Calculated properties

formula & theory & remark & d$_{min}$(adatom–Te) at the lowest-energy adsorption site [angstrom] & height above the topmost atom of the clean surface at the most stable adsorption site [angstrom] & net Bader charge at the lowest-energy adsorption site [e] & absolute Hirshfeld spin moment of the adatom at its most stable site [Bohr magnetons] \\
\hline
single Co adatom on monolayer MoTe$_2$ & r2SCAN+rVV10 & the adatom is metastable, as it's lower once it enters or rearranges the surface & 2.36 & 0.96 & 0.12 & 1.27 \\